{"compound": "MoF6 adsorbed on the Si-terminated Mo3Si(110) surface pre-covered by 7.4 Cl nm⁻²", "system": "in-plane cell area 1.35 nm²", "method": "rev-vdW-DF2", "remark": "the layer rearranges into a higher form than its reference, and a lower one may exist", "smallest bond length between F of the adsorbate and Mo of the surface [Å]": 2.11, "smallest bond length between F of the adsorbate and Si of the surface [Å]": 1.75, "largest Mo-F bond length inside the adsorbate [Å]": 2.19}
{"compound": "glassy GeS2", "system": "one Xe atom, lowest-energy solute site in one amorphous cell, centred 3.34 Å from the nearest atom of the solute-free host, minimum solute–host separation r(Xe–S) = 3.51 Å", "method": "r2SCAN+rVV10", "remark": "not checked against measurements; a learned potential made the glass", "binding energy of the dissolved species in the host (free gas as zero, negative if bound) [eV]": -0.17, "ZPE correction to the solution energy [eV]": 0.01}
{"compound": "AlI3 on Al/Ni-terminated NiAl(110) with 3.2 preadsorbed CH2CHCH2 per nm²", "system": "in-plane cell area 0.94 nm²", "method": "rev-vdW-DF2", "remark": "this method missed its lab check on clean surfaces; the layer rearranges into a higher form than its reference, and a lower one may exist", "binding energy to the surface (negative if bound) [eV]": -1.76}
{"compound": "Br-modified (100) Si (2×1 reconstruction, starting termination of one H per dimer atom, 3.4 Br-for-H substitutions per nm²)", "system": "recoil ejection of SiBr from the surface, 19.03 eV center-of-mass recoil of SiBr along the outward normal, with its Si atom 2.07 Å below the highest atom and 3 Si-Si bonds to the substrate, cell area 1.18 nm², T = 0 K, one trajectory", "method": "r2SCAN molecular dynamics", "Δz of SiBr at 9.03 fs [Å]": 0.52, "Δz of SiBr at 18.41 fs [Å]": 1.04, "Δz of SiBr at 28.05 fs [Å]": 1.53, "Δz of SiBr at 38.02 fs [Å]": 2.02, "Δz of SiBr at 50.13 fs [Å]": 2.57, "Δz of SiBr at 60.99 fs [Å]": 3.05}
{"compound": "4H-silicon carbide", "system": "Ir_Si defect, 4H polytype, charge -2, spin 3/2, on the hexagonal site of Si, about C3v symmetry, nucleus: Ir with 4 C at 2.06 to 2.08 Å, part of the defect and with the most spin", "method": "DD-PBE0 on HSE06 geometries", "integrated spin magnetization in the atom's Voronoi volume [electrons]": 1.203}
{"compound": "hydroxylated monoclinic HfO2(001), with 7.6 bridging OH per nm²", "system": "F atom (bonded to Hf of the surface) of reacted ClF3 (split into ClF2 (on Hf and O) and F (on Hf)), coverage 0.95 per nm²", "method": "PBEsol ΔSCF on r2SCAN+rVV10 geometries", "remark": "not checked against measurements; other products may be lower", "F 1s binding energy shift with respect to the mean F bonded to Cl in the free ClF3 molecule (3 atoms) [eV]": -4.48}
{"compound": "α-quartz SiO2", "space_group": "P3221", "system": "As on Si's site next to Sn on Si's site, charge 0, spin 1/2, about C1 symmetry, nucleus: O with 1 Si at 1.62 Å and 1 As at 1.79 Å, 1.79 Å from the atom with the most spin", "method": "DD-PBE0 on HSE06 geometries", "remark": "this charge is never the stable one", "¹⁷O Fermi contact term [MHz]": -160, "electron–nuclear dipolar coupling constant T for ¹⁷O (A∥ = A_iso + 2T) [MHz]": -32.5, "¹⁷O nuclear quadrupole coupling e²Qq/h [MHz]": -6.78, "integrated spin magnetization in the atom's Voronoi volume [electrons]": 0.191}
{"compound": "wurtzite AlN with P on 8.33% of the anion sites", "system": "stress-free, Al48P4N44 cell, uniform polarization reversal through the layered hexagonal structure", "method": "r2SCAN meta-GGA", "remark": "not checked against measurements", "polarisation switching barrier [meV per formula unit]": 365.0, "ΔE(reversed − initial), same dopant site occupancy [meV per formula unit]": 0.0, "Ps = ΔP/2 along the c axis [μC cm⁻²]": 127.0}
{"compound": "Co in fcc Rh (at the Σ3 (112)[1-10] STGB)", "system": "solute concentration per unit boundary area: 1.41 nm⁻²", "method": "r2SCAN meta-GGA", "remark": "this method missed its lab check", "E_seg at the most stable site (reference: most stable site in bulk Rh, negative = bound) [eV]": -0.12}
{"compound": "non-crystalline In-Ga oxide of metal composition In:Ga = 1:5", "system": "Ga atom (neighbours O at 1.84, 1.84 and 1.84 Å; H at 1.62 Å; nearest metal In at 2.98 Å; 1.59 Å from the defect) at an O vacancy holding one H (charge +1; as H on metal; the missing O was bonded to 1 In and 2 Ga; nearest metals Ga at 1.6 Å, In at 2.3 Å, Ga at 2.7 Å, Ga at 2.9 Å and Ga at 3.2 Å)", "method": "r2SCAN ΔSCF", "remark": "not checked against measurements; a learned potential made the glass; includes a lasting rearrangement of the glass; without the cell's charged background, about 0.2 eV higher per unit of positive charge", "core-electron binding energy shift ΔCEBE of Ga 2p from the Ga mean in the defect-free film [eV]": 0.34}
{"compound": "wurtzite-type AlN with indium substituted on 8.33% and yttrium on 8.33% of the cation sites", "system": "fully relaxed, one Al40In4Y4N48 SQS, lowest unconstrained polarization switching pathway found for 48 f.u.", "method": "r2SCAN+rVV10", "remark": "not checked against measurements", "polarisation switching barrier [meV per formula unit]": 82.9}
{"compound": "Y atom inserted into amorphous In2O3", "system": "in the +3 charge state, mean over the most stable site of each cell", "method": "r2SCAN meta-GGA", "remark": "this method missed its lab check; a learned potential made the glass", "minimum interatomic distance to Y [Å]": 2.23}